Computed values

ZnCO3 (No. 62), T = 300 K; r²SCAN; 50% thermal conductivity accumulation frequency at 100 nm grain size 81 cm-1; 90% thermal conductivity accumulation frequency at 100 nm grain size 224 cm-1
Zn2VO4 (No. 12), T = 300 K; r2SCAN+U; 50% thermal conductivity accumulation frequency at 100 nm grain size 105 cm-1; 90% thermal conductivity accumulation frequency at 100 nm grain size 345 cm-1
SrCa3Se4 (P4/mmm), at 600 K; r2SCAN+rVV10; 50% thermal conductivity accumulation frequency at 100 nm grain size 85 cm-1; 90% thermal conductivity accumulation frequency at 100 nm grain size 132 cm-1
SrAs2O6 (P-31m), at 600 K; r²SCAN; 50% thermal conductivity accumulation frequency at 100 nm grain size 111 cm-1; 90% thermal conductivity accumulation frequency at 100 nm grain size 383 cm-1
La15GdO24 (No. 5), T = 600 K; r²SCAN; 50% thermal conductivity accumulation frequency at 100 nm grain size 51 cm-1; 90% thermal conductivity accumulation frequency at 100 nm grain size 118 cm-1
FeRuTe4 (No. 10), T = 300 K; r²SCAN; 50% thermal conductivity accumulation frequency at 100 nm grain size 89 cm-1; 90% thermal conductivity accumulation frequency at 100 nm grain size 155 cm-1
CrS2 (No. 160), T = 300 K; r2SCAN+rVV10; 50% thermal conductivity accumulation frequency at 100 nm grain size 135 cm-1; 90% thermal conductivity accumulation frequency at 100 nm grain size 214 cm-1
NbS2Cl2 (No. 12), T = 300 K; r2SCAN+rVV10; 50% thermal conductivity accumulation frequency at 100 nm grain size 64 cm-1; 90% thermal conductivity accumulation frequency at 100 nm grain size 127 cm-1
Ba2CaCu3F14 (C2/c), at 300 K; r²SCAN; 50% thermal conductivity accumulation frequency at 100 nm grain size 46 cm-1; 90% thermal conductivity accumulation frequency at 100 nm grain size 176 cm-1
Mn3O2F4 (No. 136), T = 300 K; r2SCAN+U; 50% thermal conductivity accumulation frequency at 100 nm grain size 98 cm-1; 90% thermal conductivity accumulation frequency at 100 nm grain size 217 cm-1
MgTiO3 (No. 2), T = 300 K; r²SCAN; 50% thermal conductivity accumulation frequency at 100 nm grain size 97 cm-1; 90% thermal conductivity accumulation frequency at 100 nm grain size 282 cm-1
Sr2FeTaO6 (No. 14), T = 600 K; r2SCAN+U; 50% thermal conductivity accumulation frequency at 100 nm grain size 119 cm-1; 90% thermal conductivity accumulation frequency at 100 nm grain size 384 cm-1